First-principles data

At the HSE03 level, the (100) surface plane of monoclinic CuIr [#12] (d_slab = 10.7 Å) shows a work function of 5.01 eV.

According to GGA-PBEsol, the (110) surface plane of orthorhombic CuOSc3 [#63] (d_slab = 12.5 Å) has a work function of 3.12 eV.

At the r2SCAN+rVV10 level, the (110) surface of Ta3MnRu2 [P4/mmm] (4.3 Å film) shows a work function of 4.60 eV.

According to GGA-PBEsol, the (110) surface plane of tetragonal In4TaTi5 [#123] (d_slab = 8.3 Å) has a work function of 4.26 eV.

According to r²SCAN, the (101) surface of Rh2Pt [I4/mmm] (10.5 Å film) has a work function of 4.84 eV.

According to GGA-PBEsol, the (11-20) surface plane of hexagonal BiPt2Sn [#187] (d_slab = 8.5 Å) has a work function of 4.49 eV.

At the optB88-vdW level, an isolated sheet of monoclinic MoReS3Se [#8] (layer count 3) (remark: doubtful) shows a work function of 4.20 eV.

According to LDA, the (110) surface plane of cubic AlCoRuTi [#216] (d_slab = 10.4 Å) has a work function of 4.75 eV.

At the GGA-PBEsol level, the (010) surface plane of orthorhombic GaNi2Y2 [#71] (d_slab = 13.2 Å) shows a work function of 3.87 eV.

At the HSEsol level, a (0001) film of Mg2Sc3Pd4 (about 9 Å thick (on the ordered crystal's own axes), with Y for the outermost Sc) shows a work function of 2.64 eV.

According to optB88-vdW, the (001) surface of TiSe2 [Fd-3m] (7.5 Å film) has a work function of 5.64 eV.

According to vdW-DF3-opt1, the (10-10) surface plane of hexagonal Ag3In2La [#194] (d_slab = 8.3 Å) has a work function of 4.25 eV.

At the HSE level, the (100) surface of RuFeSi [Cmcm] (7.6 Å film) (remark: doubtful) shows a work function of 5.14 eV.

At the r²SCAN level, the (11-20) surface plane of rhombohedral Co4FeNi2 [#160] (d_slab = 6.1 Å) shows a work function of 4.28 eV.

At the vdW-DF2 level, the (11-20) surface plane of rhombohedral CoIr2Pt [#160] (d_slab = 8.1 Å) shows a work function of 4.70 eV.

According to r2SCAN+SOC, the (11-20) surface plane of hexagonal ordered Sc2Ga0.5Al0.5N [#187] (d_slab = 8.0 Å) has a work function of 2.75 eV.

According to HSE, the (101) surface plane of tetragonal Co4PdSc5 [#123] (d_slab = 9.1 Å) has a work function of 3.31 eV.

At the HSE level, the (010) surface of Sc3GeTe2 [Fddd] (8.5 Å film) shows a work function of 3.45 eV.

According to optB88-vdW, the (10-10) surface plane of hexagonal PtSc6Se2 [#189] (d_slab = 12.9 Å) has a work function of 3.35 eV.

At the GGA-PBEsol level, the (110) surface plane of tetragonal GaRu4Y5 [#123] (d_slab = 9.6 Å) shows a work function of 3.63 eV.

According to mBEEF, the (001) surface plane of orthorhombic AlCoTi [#63] (d_slab = 8.0 Å) has a work function of 4.26 eV.

At the HSE12s level, a thin film exposing the (100) face of CaO3V (~8 Å thick, outermost O replaced by S) (remark: doubtful: this k-mesh is coarse for a metal) shows a work function of 6.09 eV.

At the GGA-PBEsol level, the (10-10) surface of CoNi2Cu2 [P-3m1] (8.6 Å film) shows a work function of 4.63 eV.

According to optB88-vdW, the (010) surface plane of monoclinic IrZnZr2 [#11] (d_slab = 6.5 Å) has a work function of 3.36 eV.